DD-PBE0 on HSE06 geometries predicts that Ca on Al's site next to Ca on Al's site in wurtzite AlN (P63mc) (charge 0, spin 1, about C1 symmetry, nucleus: Al with 4 N at 1.85 to 1.90 Å, 3.45 Å from the atom with the most spin) has a ²⁷Al nuclear quadrupole coupling constant (NQCC) of 6.36 MHz and a net spin within the atom's Voronoi cell of -0.007 electrons. DD-PBE0 on HSE06 geometries gives Mg(Al)–Zr(Al) in corundum (Al2O3) (charge -1, spin 1/2, about C1 symmetry, nucleus: Al with 6 O at 1.78 to 2.00 Å, 3.62 Å from the atom with the most spin) a ²⁷Al nuclear quadrupole coupling constant (NQCC) of -6.66 MHz and a net spin within the atom's Voronoi cell of 0.004 electrons.